First-principles data

melt-quenched amorphous InGaZnO$_4$ (quench rate 270 K/ps), Ga atom (bonded to 4 O; 3.63 Å from the defect) at interstitial H (charge -1; as a hydroxyl; nearest metals Zn at 2.5 Å, In at 2.5 Å, In at 2.7 Å, Zn at 2.7 Å and Zn at 2.8 Å)
functional: r2SCAN
remark: such values missed their lab check; a learned potential made the glass; the structure isn't a minimum in HSE06; it may ionize in a larger cell; metals trap two of the electrons, and in HSE06 such forms are almost never as stable as charge +1; includes a lasting rearrangement of the glass
⁷¹Ga C_Q: 16.0 MHz
electric-field-gradient (EFG) asymmetry η: 0.50